- clean Ru(0001), reaction SiH(NMe2)3 → Si(NMe2)3* + H* (SiH(NMe2)3 = tris(dimethylamino)silane) at a full inhibitor layer of (dimethylamino)trimethylsilane (bound by SiMe3(NMe2) → SiC5H14N* + ½ H2; 1.9 per nm²), less one molecule per cell,, in-plane cell area 1.57 nm²: optB88-vdW//r²SCAN+rVV10 (remark: not checked against measurements) reaction energy with the products still adsorbed, referenced to the separated reactants -1.97 eV
- low-density amorphous InGaZnO4 (4.75 g/cm³), O atom (neighbours Zn at 1.94 Å (which has 3 O), Zn at 2.06 Å (3 O), In at 2.20 Å (5 O), In at 2.21 Å (5 O); 2.78 Å from the defect) at an O vacancy (charge +2; the missing O was bonded to 1 In and 3 Zn; nearest metals In at 2.0 Å, Zn at 2.0 Å, Zn at 2.3 Å, Zn at 3.1 Å and Zn at 3.2 Å), 1 eV smearing, energy calibration from the experimental ZnO peak position: r²SCAN with half a core hole (remark: not checked against measurements; a learned potential made the glass) cross section at the 1st of 3 maxima in the O K-edge NEXAFS spectrum 1.14 Mb, cross section at the 2nd of 3 maxima in the O K-edge NEXAFS 1.13 Mb, σ_abs at the 3rd of 3 O K-edge peaks 0.50 Mb
- baddeleyite-type HfO2, (Nb_Hf–N_i) defect complex, charge +2, C1 symmetry, atom: the defect's N, with 2 O, 1 Nb and 1 Hf as neighbours: DFT-r2SCAN on-site force constant along the stiffest axis (all other atoms fixed) 27.2 eV/Å², on-site IFC (intermediate axis, other atoms fixed) 18.0 eV/Å², smallest eigenvalue of the on-site force-constant matrix with all other atoms held fixed 14.2 eV/Å²
- an isolated pair of neutral As and Pt atoms, lowest electronic state found, the interaction energy over the bare nuclei's repulsion: scalar-relativistic r²SCAN (remark: not checked against measurements) V(r)/[Z₁Z₂e²/(4πε₀r)] at a separation of 0.8 Å 0.0115, V(r)/[Z₁Z₂e²/(4πε₀r)] at a separation of 0.9 Å 0.00794, V(r)/[Z₁Z₂e²/(4πε₀r)] at a separation of 1 Å 0.00549
- amorphous In-Ga-Zn oxide (In:Ga:Zn = 2:1:1), O atom (bonded to 1 In, 2 Ga and 1 Zn; 2.55 Å from the defect) at an O vacancy holding two H (charge +2; as one H on metal and a hydroxyl; the missing O was bonded to 2 Ga and 1 Zn; nearest metals Ga at 1.8 Å, Ga at 1.9 Å, Zn at 2.1 Å, Ga at 2.5 Å and Ga at 3.7 Å): DFT-r2SCAN (remark: such values missed their lab check; a learned potential made the glass; the sign means little, as η is near 1) ¹⁷O quadrupolar coupling constant C_Q 3.80 MHz, EFG asymmetry parameter η 0.94
- an O vacancy near the interface of amorphous Al2O3 on amorphous InGa3Zn2O8, 2.6 Å into the amorphous InGa3Zn2O8 from interface 1, at a site bonded to 1 Ga + 2 Zn: DFT-HSE06 (remark: one site in one model) integrated spin density in charge state 0 0.00 μ_B, minimum Ga-Zn distance across the vacancy (q = 0) 2.54 Å
- Pca2₁ ZrO2 with 12.5% Sb on cation sites, compensated by vacancies on 3.12% of O sites, unstressed, one Zr28Sb4O62 special quasi-random structure, single-domain, long axis labelled 1, positive 3 along the polarization relative to the fluorite parent phase: r²SCAN+rVV10 (remark: not checked against measurements; uncertain, as one strain is very soft; functionals disagree widely) d33 -6.6 pm/V
- bcc Mo(110) / one sheet of graphene / bcc W(110) junction, ordered from the bottom up, 8:11:8 surface-cell coincidence, maximum strain 2.3%, close-packed rows of each crystal rotated from the preceding one's by 11° then 11°, zigzag rows for the 2D layer: r²SCAN+rVV10 (remark: an idealized interface; a layer is distorted or partly rebuilt) interlayer spacing (between the graphene and the upper W) 2.45 Å, shortest C-W distance (between the graphene and the upper W) 2.23 Å
- TiN in #225, bound Cl–vacancy pair, with the vacancy on the N site,, Cl coordination: 6 Ti + 12 N, vacancy E_f included, Cl ref.: HCl with H2 evolved, N ref.: pure element: PBEsol on rescaled r²SCAN geometries (remark: not checked against measurements) solution energy E_sol excluding zero-point energy 5.24 eV, solution energy including r2SCAN zero-point energy 5.26 eV
- P21/c monoclinic phase of ZrO2 with Pb dopants at 6.25% of cation sites and charge-neutralizing O vacancies at 3.12% of sites, fully relaxed Zr30Pb2O62 supercell, one special quasi-random structure: r²SCAN+rVV10 ρ 6.076 g/cc, effective polar phonon frequency ω_eff 330 cm^-1
- C in Fd-3m, in compression along [111], other stresses relaxed: RPBE compressive load per unit instantaneous area at 12% axial shortening 188.0 GPa, compressive load per unit instantaneous area at 14% axial shortening 228.9 GPa, compressive load per unit instantaneous area at 16% axial shortening 272.3 GPa, compressive load per unit instantaneous area at 18% axial shortening 317.9 GPa, compressive load per unit instantaneous area at 20% axial shortening 365.1 GPa, compressive load per unit instantaneous area at 22% axial shortening 412.6 GPa
- clean W(110), reaction iPrOH → C3H7O* + H* (by C-H scission; iPrOH = isopropanol), in-plane cell area 1.13 nm²: RPBE//r²SCAN+rVV10 (remark: r2SCAN+rVV10 missed its lab check on barriers; a lower path may exist) barrier height measured from the adsorbed state 0.93 eV, apparent barrier (transition state vs. separated reactants) 0.66 eV
- S substituting for Al at the coincidence interface of Al3Sc(111) with N-terminated TiN(111), 1 solute per 0.87 nm², 1:4 surface unit cell match, twist angle 0°, TiN strain -3.4% and -3.4%: RPBE (remark: the same calculation in r2SCAN missed its lab check; an idealized interface, with no sites tried inside the TiN; the conductor would break within itself first) solute-induced change in the work of separation per solute atom in the Rice-Wang model, solute on the TiN side after fracture (negative = embrittling) 1.48 eV
- CoSi in #198, point defect Ag_Si: RPBE (remark: not checked against measurements; it's magnetic in only some functionals) defect formation energy relative to the lowest-energy Ag site at the Co-rich limit where a native defect becomes spontaneous 0.00 eV, defect formation energy relative to the lowest-energy Ag site at the Si-rich limit where a native defect becomes spontaneous 1.68 eV, formation energy relative to the most stable Ag site, at the midpoint of the chemical potential range 0.00 eV
- the gas-phase dissociation IrCl(CO)2⁻ → IrCl(CO)⁻ + CO: ωB97M-V//ωB97X-D3(BJ) (remark: not checked against measurements) ΔE of dissociation at 0 K 1.12 eV
- first transition state in the aqueous cleavage of the Si-Si bond of Si(SiH3)2(OH)-SiH3 (a cluster model of silicon) by HF, 4 further explicit waters, etchant at 1 mol/L, associative path; at this point: Si-F forms: ωB97M-V/SMD//B3LYP-D4 Wiberg bond order (WBO) of the silicon–silicon bond to the leaving group 0.90, IAO net charge q(Si) of the central atom 0.61 e, intrinsic atomic orbital (IAO) charge of the departing silicon 0.28 e, Si-F WBO (bond being formed) 0.18
- transformation of H2O plus Ga(OH)2(PH2)(H2O) into PH3 plus Ga(OH)3(H2O) under aqueous conditions, 1 molar in pure water, molecules treated as undissociated, explicit solvent omitted: LC-ωPBE-D3(BJ)/SMD//B3LYP-D4 (remark: checked against only a few measurements) change in Gibbs energy on reaction at 25 °C -17.4 kJ/mol
- Zr in P63/mmc, Co migration by the interstitial mechanism: RPBE on r²SCAN geometries (remark: not checked against measurements; a lower path may be missing; activation energies built on it missed their lab check) activation energy for migration in the [001] direction 0.35 eV, migration barrier in all three dimensions 0.36 eV
- Ga2O3 with an amorphous structure, H atom (neighbours Ga at 1.67 Å (which has 4 O), Ga at 1.80 Å (4 O); nearest O at 2.33 and 2.37 Å) at an O vacancy holding two H (charge 0; as two H on metals; the missing O was bonded to 4 Ga; nearest metals Ga at 1.8 Å, Ga at 2.1 Å, Ga at 2.2 Å, Ga at 2.3 Å and Ga at 3.2 Å): DFT-r2SCAN (remark: such values missed their lab check, which had only other elements; a learned potential made the glass; the sign means little, as η is near 1) ²H C_Q 0.050 MHz, EFG asymmetry parameter η 0.90
- clean Cu(111), reaction [C8H17S]* + Ru(EtCp)2 → EtCp* + [C8H17S]Ru(EtCp) (Ru(EtCp)2 = bis(ethylcyclopentadienyl)ruthenium) at a full inhibitor layer of 1-octanethiol (bound by OctSH → C8H17S* + ½ H2; 6.1 per nm²), in-plane cell area 1.48 nm²: rev-vdW-DF2//r²SCAN+rVV10 (remark: not checked against measurements; an inhibitor lifts off the surface, over an unknown barrier; from a constrained structure, not a true saddle) apparent barrier (transition state vs. separated reactants) 8.50 eV, barrier height measured from the adsorbed state 8.93 eV
- wurtzite AlN in #186, Pd hopping between interstitial positions, path: the lowest for long-range travel within one plane, charge 0: DFT-r2SCAN (remark: not checked against measurements) ΔP_min, lowest principal value of the transition-state elastic dipole tensor less the orientational average of the ground-state one (P > 0 for expansion) 0.6 eV, intermediate principal component of the activation elastic dipole, saddle point minus orientation-averaged ground state (positive if it expands the crystal) 3.2 eV, ΔP_max, largest principal elastic dipole of the transition state after subtracting the orientation-averaged ground-state dipole (positive for dilatation of the crystal) 8.2 eV
- adsorbed SiHN(CH3)2 on Si-terminated CoSi2(111): rev-vdW-DF2 net Bader charge of the adsorbate -0.06 e, change in work function due to adsorption of one adsorbate per 1.12 nm² -1.05 eV, highest unscaled harmonic adsorbate frequency ω_max 3029 cm^-1
- amorphous In-Ga oxide (In:Ga = 1:1), O atom (bonded to 2 In and 1 Ga; 2.48 Å from the defect) at interstitial H (charge -1; as H on metal; nearest metals Ga at 1.7 Å, In at 2.0 Å, In at 2.7 Å, Ga at 3.0 Å and In at 3.6 Å): DFT-r2SCAN (remark: such values missed their lab check; a learned potential made the glass; usually not the lowest form at this charge) ¹⁷O quadrupolar coupling constant C_Q -2.99 MHz, EFG asymmetry parameter η 0.88
- dissociative electron attachment to gas-phase SO2Cl2 yielding O⁻ and SOCl2: r²SCAN-D4//ωB97X-D3(BJ) (remark: not checked against measurements) thermochemical onset at 0 K 2.60 eV